DFT results

| Compound | Symmetry | Case | Method | Result | observed |
|---|---|---|---|---|---|
| tetragonal SrCaHf₂N₄ | P4mm, #99 | - | DFT (PBEsol) | lowest optical phonon frequency at Γ (imaginary shown as negative) -74.55 cm^-1; mean high-frequency relative permittivity 6.825; n∞ (orientational average) 2.613 | - |
| rhombohedral NiSnF₆ | R3̄, #148 | under uniaxial strain of -1% in the [0001] direction | DFT (r2SCAN) | lowest optical phonon frequency at Γ (imaginary shown as negative) 134.6 cm^-1 | - |
| trigonal In₂AlN₂Sb | P3m1, #156 | - | MACE-MPA-0 (machine-learned potential) | lowest optical phonon frequency at Γ (imaginary shown as negative) 31.62 cm^-1 | - |
| orthorhombic Ca₂InPN₄ | Pmn2₁, #31 | - | MACE-MPA-0 (machine-learned potential) | lowest optical phonon frequency at Γ (imaginary shown as negative) 74.36 cm^-1 | - |
| hexagonal Ti₂ZnN | P6₃/mmc, #194 | +2% equibiaxial strain in (0001) | DFT (PBEsol) | lowest optical phonon frequency at Γ (imaginary shown as negative) 83.67 cm^-1 | - |
| tetragonal KAg₂SbSe₄ | I4̄2m, #121 | -1% equibiaxial strain in (100) | DFT (PBEsol) | lowest optical phonon frequency at Γ (imaginary shown as negative) -26.91 cm^-1 | - |
| Zr3TiO8 | P-43m | +1.6% biaxial strain in the (001) plane | r2SCAN+D3(BJ)-ATM | lowest optical phonon frequency at Γ (imaginary shown as negative) 123.9 cm^-1; mean high-frequency relative permittivity 5.327; n∞ (orientational average) 2.308; birefringence Δn (ne − no) 0.002 | - |
| rhombohedral AlN | R3m, #160 | under uniaxial strain of -0.8% in the [0001] direction | DFT (PBEsol) | lowest optical phonon frequency at Γ (imaginary shown as negative) 137.6 cm^-1; direction-averaged lattice contribution to the thermal conductivity at 300 K 209.1 W m⁻¹ K⁻¹; κ_lat ⊥ c at 300 K 230.8 W m⁻¹ K⁻¹; average κL at 300 K (isotopically pure) 209.3 W m⁻¹ K⁻¹ | unstrained AlN (P63mc): thermal conductivity 260 W/(m K) (substrate ceramic); unstrained AlN (wurtzite, P63mc): thermal conductivity 2.5 W/(cm K), or 250 W/(m K) (single crystal, 300 K) |